First-principles data

K2PtTe3O12 [R-3m] by HSE06 hybrid DFT → calculated minimum direct energy gap 2.82 eV, calculated band-gap energy (incl. SOC) 2.67 eV, calculated SOC-corrected minimum direct gap 2.67 eV
Ba2CuReO6 [R-3m] by HSE06 hybrid DFT → calculated minimum direct energy gap 1.64 eV, calculated band-gap energy (incl. SOC) 1.55 eV, calculated SOC-corrected minimum direct gap 1.55 eV
AgNp<sub>4</sub>O<sub>12</sub> [P-1, No. 2] by HSE06 hybrid DFT → calculated minimum direct energy gap 2.55 eV
Mg3ZnO4 [Pmmm] by HSE06 hybrid DFT → calculated minimum direct energy gap 5.41 eV, calculated band-gap energy (incl. SOC) 4.88 eV
(NH4)2NaFeF6 [Fm-3m] by GW (G₀W₀@r2SCAN) → calculated minimum direct energy gap 6.64 eV, calculated band-gap energy (incl. SOC) 6.63 eV, QP weight at the VBM 0.78, Z<sub>CBM</sub> 0.73
Cs<sub>2</sub>PaI<sub>4</sub>Br<sub>2</sub> [C2/m, No. 12] by r2SCAN+rVV10 → calculated minimum direct energy gap 1.16 eV, calculated band-gap energy (incl. SOC) 0.95 eV
Sr3Ta2O8 [R-3m] by HSE06 hybrid DFT → calculated minimum direct energy gap 5.74 eV, calculated band-gap energy (incl. SOC) 5.74 eV, calculated SOC-corrected minimum direct gap 5.74 eV
double perovskite Ba<sub>2</sub>YBiO<sub>6</sub> by GW (G₀W₀@r2SCAN) → calculated minimum direct energy gap 4.31 eV, QP weight at the VBM 0.75, Z<sub>CBM</sub> 0.80, calculated band-gap energy (incl. SOC) 4.34 eV, calculated SOC-corrected minimum direct gap 4.34 eV
Al<sub>2</sub>SnSe<sub>4</sub> [Cccm, No. 66] by r2SCAN+rVV10 → calculated minimum direct energy gap 2.00 eV, calculated band-gap energy (incl. SOC) 1.92 eV
C<sub>11</sub>H<sub>12</sub>O<sub>5</sub>S [P-1, No. 2] by HSE06 hybrid DFT → calculated minimum direct energy gap 4.11 eV, calculated band-gap energy (incl. SOC) 4.11 eV
K<sub>3</sub>AcPu<sub>2</sub>O<sub>9</sub> [P3m1, No. 156] by r2SCAN meta-GGA → calculated minimum direct energy gap 0.99 eV, calculated band-gap energy (incl. SOC) 0.61 eV
NaLiWCl6 [P-31c] by HSE06 hybrid DFT → calculated minimum direct energy gap 1.45 eV
KNiRhBr<sub>6</sub> [P312, No. 149] by HSE06 hybrid DFT → calculated minimum direct energy gap 3.05 eV
Cs<sub>2</sub>NaGdI<sub>6</sub> [Fm-3m, No. 225] by HSE06 hybrid DFT → calculated minimum direct energy gap 3.95 eV, calculated band-gap energy (incl. SOC) 3.60 eV
Mg3Sn(CO3)4 [R32] by HSE06 hybrid DFT → calculated minimum direct energy gap 5.20 eV, calculated band-gap energy (incl. SOC) 5.01 eV, calculated SOC-corrected minimum direct gap 5.01 eV
AcNa₂NdTe₄ [P2/m, no. 10] by HSE06 hybrid DFT (remark: 4f levels left out) → calculated minimum direct energy gap 2.00 eV, calculated band-gap energy (incl. SOC) 1.71 eV, calculated SOC-corrected minimum direct gap 1.74 eV